Calculated properties

ZnCrF6 [R-3], +2.4% uniaxial strain along [0001] by DFT-PBEsol => frequency of the lowest Γ-point optical mode (negative values denote imaginary frequencies) 111.5 cm^-1